crystal, theory, remark, "relative energy of substitutional S, referenced to the most stable S state there [eV]", "relative energy of the substitutional S–vacancy pair on Cu sites, referenced to the most stable S state there [eV]", energy penalty for S as an interstitial or interstitialcy relative to its most stable state there [eV]
S diffusion along the Σ5 (310)[001] symmetric tilt grain boundary in fcc Cu, r2SCAN, this method missed its lab check, 0.00, 0.40, 0.33